Computed values

Task: estimate the PBEsol result for monoclinic Ti2CuAl3 (space group Cm).
Answer: density of states within about 0.4 eV of the Fermi level 0.715 states/eV per atom

Task: estimate the PBE result for orthorhombic Li4Pt4ZnGa7 (space group Amm2) (intermediate pair configuration) (remark: doubtful: it includes the strain energy of another functional's geometry).
Answer: interaction energy of the pair (negative for attraction) 0.032 eV

Task: estimate the PBE result for a manganese-on-nickel substitution in cubic RuNiAl2 (space group Fm-3m) (1/8 substitution).
Answer: lattice constant a 5.902 Å, mean distance from the doped site to its 8 nearest neighbours 2.514 Å and change in volume per atom 0.197 %

Q: What does PBEsol give for the (11-20) surface of Bi4Te2Se (space group R-3m) (11.0 Å film)?
A: The mean distance to the nearest neighbour is 2.954 Å, the distance between the film's outermost nuclei is 8.682 Å and the shortest distance between two atoms is 2.841 Å.

Q: What does PET-OMat-S (machine-learned potential) give for a boron-on-carbon substitution in β-SiC (1/27 substitution)?
A: The substitution energy is 2.08 eV.

Q: What does PBE0@PBE give for a magnesium-on-cadmium substitution (site 2 of 3) in monoclinic Cd3HgZn2S6 (space group Cm) (1/9 substitution)?
A: The theoretical widest gap near the Fermi level is 2.846 eV and the theoretical gap between filled and empty levels is 2.846 eV.

Q: What does PBEsol give for tetragonal Na2MnCoAs2 (space group P-4m2) (remark: doubtful)?
A: The lattice constant a is 3.881 Å and the lattice constant c is 6.997 Å.

Task: estimate the RPBE result for a (100) film of TiNiSi2 (about 8 Å thick (on the ordered crystal's own axes), with Zr for the outermost Ti).
Answer: work function 3.83 eV